At the DFT-PBE level, monoclinic WO3 in P21/c (-2.4% uniaxial strain along [100]) shows an energy difference ΔE with respect to the unstrained lattice of 1.365 meV atom⁻¹. According to DFT-PBE, Cd8SSeTe6 in Pmm2 (+0.5% biaxial strain in the (100) plane) has an energy difference ΔE with respect to the unstrained lattice of 0.268 meV atom⁻¹ and a mean in-plane normal stress in the tension-positive convention of 0.326 GPa. At the r²SCAN+rVV10 level, MnCrGe2 in Fm-3m shows a total magnetic moment per atom of 0.72 μB/atom. At the DFT-r2SCAN level, orthorhombic intermetallic YNbCoAu in Amm2, No. 38 shows a density of states within about 0.2 eV of the Fermi energy of 0.464 states/eV per atom and a mean Fermi velocity ⟨v_F⟩ of 3.835 10⁵ m/s. At the MACE-MPA-0+D3(BJ) (machine-learned potential) level, GaB3N3P in Cm shows a V/N of 11.3 A^3/atom. According to DFT-PBE, β-tin nitride in P63/m, No. 176 (under uniaxial strain of +1.5% in the [0001] direction) has an energy difference ΔE with respect to the unstrained lattice of 2.347 meV atom⁻¹ and an axial stress under uniaxial loading (tensile positive) of 2.993 GPa. According to DFT-PBE, monoclinic Nb2WTiO8 (niobium tungsten titanium oxide) in Pm, No. 6 (biaxially strained by +1.6% in the (001) plane, cell otherwise fixed) (remark: doubtful) has an energy difference ΔE with respect to the unstrained lattice of 8.293 meV atom⁻¹. According to DFT-r2SCAN, T-La2CuO4 in I4/mmm (+2% uniaxial strain along [001]) has a calculated bandgap energy of 0.00 eV. According to revPBE, tetragonal Pb2ZrSnO6 (lead zirconium tin oxide) in P4mm, No. 99 (remark: doubtful) has a directionally averaged hole effective mass (harmonic mean) of 0.774 m₀. According to PET-OMat-S (machine-learned potential), tetragonal PbSrTi2O6 (lead strontium titanium oxide) in P4mm, No. 99 has a V/N of 12.7 A^3/atom. According to PET-OMat-S+D3(BJ) (machine-learned potential), hexagonal thallium gallium disulfide (TlGaS2) in P-6m2, No. 187 has a V/N of 24.5 A^3/atom. According to PBE+D3(BJ), WMoS3Se in P3m1 (+3% biaxial strain in the (0001) plane, other dimensions held) has an energy difference ΔE with respect to the unstrained lattice of 25.88 meV atom⁻¹ and a mean in-plane normal stress in the tension-positive convention of 7.444 GPa.